When Ge2Sn5Si in R3m is calculated with PET-OMAD-S (machine-learned potential) (remark: doubtful: the cell and its end members may not have kept one structure), the energy of mixing from GeSi3 and GeSn3 in the R3m structure is 38.18 meV/atom.